{"formula": "tetragonal As1 La2 O2", "sg": "#139", "xc": "DFT-PBEsol", "ΔEf [eV per atom]": -2.69}
{"formula": "trigonal Cs1 Ga1 H1 N1", "sg": "#156", "xc": "PET-OMat-S (machine-learned potential)", "bulk modulus B [GPa]": 58}
{"formula": "CaZnAsI", "sg": "R-3m", "xc": "rVV10", "c13 [GPa]": 13.90, "c33 [GPa]": 43.60, "c44 [GPa]": 8.95, "ν (Hill average)": 0.278}
{"formula": "rhombohedral Cd3 Mg1 Se1 Te3", "sg": "#160", "xc": "GAM", "bulk modulus B [GPa]": 31}
{"formula": "Mg6Au2Pd", "sg": "P-3m1", "xc": "DFT (r2SCAN)", "density ρ [g/cm³]": 6.558, "⟨dNN⟩ [Å]": 2.713, "a [Å]": 4.674, "c-axis lattice parameter [Å]": 8.647, "mean Au-site bond distance (CN = 14) [Å]": 3.051}
{"formula": "hexagonal scandium nickel germanide (ScNiGe)", "sg": "#189", "xc": "HISS", "calculated bandgap [eV]": 0.00}
{"formula": "rhombohedral ordered Ga1.5In0.5S3", "sg": "#146", "xc": "SCAN+rVV10", "electron effective mass [mₑ]": 0.10}
{"formula": "SrAg2SnSi", "sg": "I4mm", "case": "on the lattice of SrMg2SnSi", "xc": "SCAN+rVV10", "remark": "doubtful", "mean density of states in a window of roughly ±0.2 eV centred on EF [states/eV per atom]": 0.363}
{"formula": "CaNi4O8", "sg": "R-3m", "case": "+1.5% biaxial strain in the (0001) plane, other dimensions held", "xc": "mBEEF", "magnetic moment per atom [Bohr magnetons per atom]": 0.15}
{"formula": "monoclinic Bi2 Cl1 In1 Se3 Te1", "sg": "#8", "xc": "DFT-PBEsol", "polycrystalline transverse sound velocity [km/s]": 1.409, "Debye characteristic temperature from elastic data [K]": 154.8}
{"formula": "rhombohedral Be2 Se4 Te1 Zn3", "sg": "#160", "case": "(11-20) biaxial strain, ε = -1%", "xc": "SevenNet-0+D3(BJ) (machine-learned potential)", "remark": "without LO-TO splitting", "highest Γ-point phonon frequency [cm⁻¹]": 533}
{"formula": "tetragonal MgAg2Sn intermetallic", "sg": "#123", "xc": "rSCAN", "cell volume per atom [Å^3/atom]": 19.4}
{"formula": "trigonal Mo1 Re1 S3 Se1", "sg": "#156", "xc": "DFT (LDA)", "calculated bandgap [eV]": 0.00}
{"formula": "PdV", "sg": "Pm-3m", "xc": "PET-OMat-S (machine-learned potential)", "remark": "without LO-TO splitting", "highest Γ-point phonon frequency [cm⁻¹]": 148}
{"formula": "Ba2SnS3", "sg": "C2/c", "xc": "hybrid DFT (HSE06)", "calculated bandgap [eV]": 2.57}
{"formula": "NaLaTi2O6", "sg": "R3", "xc": "hybrid DFT (HSE06)", "calculated bandgap [eV]": 3.84}
{"formula": "tetragonal magnesium silver indium selenide (Mg2AgInSe4)", "sg": "#121", "case": "(100) plane strained biaxially by +1.5%, remaining dimensions unchanged", "xc": "DFT-PBEsol", "remark": "without LO-TO splitting", "highest Γ-point phonon frequency [cm⁻¹]": 266}
{"formula": "rhombohedral Au1 Ca2 Cl1 O2", "sg": "#166", "xc": "DFT-PBEsol", "c33 [GPa]": 114.4, "c44 [GPa]": 17.02, "ν (Hill average)": 0.345, "polycrystalline longitudinal sound velocity [km/s]": 4.309, "polycrystalline transverse sound velocity [km/s]": 2.093, "Debye characteristic temperature from elastic data [K]": 264.6}
{"formula": "rhombohedral thallium lanthanum telluride (TlLaTe2)", "sg": "#160", "xc": "DFT-PBEsol", "mh* (harmonic average over directions) [mₑ]": 0.276, "polycrystalline shear modulus in the Voigt-Reuss-Hill approximation [GPa]": 13.88, "Hill-averaged Young's modulus [GPa]": 36.34, "c11 [GPa]": 47.33, "c12 [GPa]": 21.66}
{"formula": "monoclinic yttrium gallium indium nitride (Y3Ga2InN6)", "sg": "#12", "xc": "optB86b-vdW", "remark": "doubtful: it includes the strain energy of another functional's geometry", "ΔEf [eV per atom]": -0.92}
{"formula": "rhombohedral gold rhodium sulfide (AuRhS2)", "sg": "#166", "xc": "DFT (r2SCAN)", "cell volume per atom [Å^3/atom]": 19.0}
{"formula": "Al3GaS4Se2", "sg": "Cm", "xc": "SevenNet-0 (machine-learned potential)", "frequency of the lowest Γ-point optical mode (negative values denote imaginary frequencies) [cm⁻¹]": 58.30}
{"formula": "cubic barium zirconium lead oxide (Ba4Zr3PbO12)", "sg": "#229", "case": "+0.8% axial strain in the [111] direction", "xc": "SevenNet-l3i5 (machine-learned potential)", "frequency of the lowest Γ-point optical mode (negative values denote imaginary frequencies) [cm⁻¹]": 29.56}
{"formula": "tetragonal Be1 C1 N2", "sg": "#119", "case": "(001) biaxial strain, ε = +1.5%", "xc": "PET-OMat-S (machine-learned potential)", "cell volume per atom [Å^3/atom]": 9.9}